r2SCAN on PBEsol geometries gives antisite disorder in IrAl [Pm3̄m, No. 221] (chemical long-range order 0.51 on a scale from 0 for random to 1 for ordered) (remark: the lattice partly rebuilt itself on relaxing; a cell changed shape, which a film might not allow; not fully relaxed) a N(E_F) of 0.38 states/(eV atom) and a ΔE per atom with respect to the ideal crystal of 0.408 eV per atom.

DD-r2SCAN gives a complex of a substitutional nitrogen impurity at the oxygen site and a substitutional fluorine impurity at the oxygen site in hafnium dioxide [Pca2₁, No. 29] (ground-state structure at each charge state q) (remark: its two charges lie on unlike sites or axes; not checked against measurements) a (+1/0) defect level above the top of the valence band of 2.26 eV, a rate of change with pressure of E_T − E_V for the (+1/0) level of 0 meV/GPa and a ∂(E_CBM − ε(+1/0))/∂P of 12 meV/GPa.

r2SCAN on HSE06 geometries predicts that hydrogen at an interstitial site in rutile titanium(IV) oxide [P4₂/mnm, No. 136] (charge 0, spin 1/2, about C1 symmetry, nucleus: O with 3 Ti at 1.89 to 2.05 Å, 2.05 Å from the atom with the most spin) has a local spin population from Voronoi analysis of 0.010 electrons.

ωB97M-V//ωB97X-D3(BJ) gives the gas-phase dissociation SnMe3(tBu) → SnMe2(tBu) + CH3 (remark: not checked against measurements) a bond strength (BDE, 0 K) of 2.98 eV.

DFT (PBEsol) gives a single Rh adatom on the Rh_0.75Zr_0.25 surface alloy on Rh(111) (alloyed in the top layer only) (remark: the same calculation in r2SCAN+rVV10 missed its lab check on metal adatoms; the added element's arrangement is assumed) an adsorption energy relative to the free atom (negative = bound) of -5.451 eV.

LAK ΔSCF on r2SCAN geometries gives an O atom (neighbours Ga at 1.90 Å (which has 4 O), Ga at 1.98 Å (5 O), In at 2.20 Å (5 O), In at 2.23 Å (5 O); 2.24 Å from the defect) at an O vacancy (charge +2; the missing O was bonded to 3 In; nearest metals In at 1.9 Å, In at 2.3 Å, In at 2.3 Å, Ga at 3.0 Å and Ga at 3.5 Å) in a-InGaZnO₄ cooled at a rate of 3 × 10¹² K/s (remark: not checked against measurements; a learned potential made the glass; without the cell's charged background, about 0.2 eV higher per unit of positive charge) an O 1s core-level shift (CLS) from the mean O binding energy in the pristine film of 0.88 eV.

DFT (r2SCAN) gives wurtzite AlN:B with 8.33% cation substitution and B columns running along the c axis (σ = 0, Al₄₄B₄N₄₈ supercell, monodomain) (remark: not checked against measurements) a piezoelectric coefficient e33 of 1.44 C/m², a piezoelectric coefficient e31 of -0.53 C/m², a piezoelectric coefficient e15 of -0.22 C/m² and a substrate-clamped piezoelectric coefficient (e31,f) of -0.94 C/m².

HSE06 ΔSCF on r2SCAN+rVV10 geometries predicts that a Si atom (in C4H12NO3Si; bonded to N and 2 C, and to O of the surface) of the adsorbed product of the step O-SiMe2(NMe2)* + O3 → O-SiMe(NMe2)(CH2-OOOH)* (earlier: SiMe2(NMe2)2 binds at O-H and loses NMe2 as HNMe2) on α-cristobalite SiO2(101) with 4.9 single silanols per nm² (coverage 0.61 per nm²) (remark: not checked against measurements; the product may have lower forms) has a Si 2p3/2 core-level shift relative to Si bonded to 2 N and 2 C in gas-phase SiMe2(NMe2)2 of 1.27 eV.

r2SCAN+rVV10 gives the reaction P=O + H2O → P(OH)-OH of one molecule with one P=O bond in BPSG oxide with atomic ratios B/Si = 3/14 and P/Si = 2/14 (simulation cell Si₂₈B₆P₄O₇₅) (at one 1.45 Å bond picked as typical, with the attacked P bonded to O at 1.45, O at 1.57, O at 1.57 and O at 1.58 Å, and the double bond's O to P at 1.45 Å, the 1st of 2 such, at the transition state) (remark: the glass is a bond-switching model) a QTAIM charge of the attacked P center of 3.72 e, a double-bond O Bader charge of -1.42 e, a Bader charge of the oxygen from the molecule of -1.34 e and a q_Bader(transferred H) of 0.64 e.

r2SCAN+rVV10 gives an unsupported 8-cation-layer ZrO₂ (011) slab cleaved from the monoclinic P21/c phase (double-sided H₂O adsorption, 5 per side per 38 Å² cell) (remark: not checked against measurements) a mean cation–O bond length for 3-coordinate O at the surface of 2.10 Å, an avg. Bader charge of surface O (CN = 3) of -1.31 e, an average bond length of surface OH bonded to 1 metal atom of 2.12 Å, a mean Bader charge q_B of surface OH ligands bound to 1 metal centre of -0.69 e, a ⟨d_M–OH⟩ for surface μ_2-OH of 2.15 Å and a Bader group charge averaged over surface OH species with 2-fold cation coordination of -0.68 e.

ωB97M(2)//PBE0-D3(BJ) predicts that the gas-phase reaction Ir(allyl)(CO)2 + NH3 → Ir(NH2)(CO)2 + propene (remark: not checked against measurements) has a ΔH(298 K) of reaction of 85.8 kJ/mol.

ωB97X-D3(BJ) gives gaseous GaMe(NHtBu)⁻ (singlet, anion of: (tert-butylamido)(methyl)gallium) a Hirshfeld atomic charge of Ga of -0.15 e, a Hirshfeld (stockholder) charge of the coordinated methyl group of -0.39 e and a Hirshfeld charge on the tert-butylamido ligand of -0.45 e.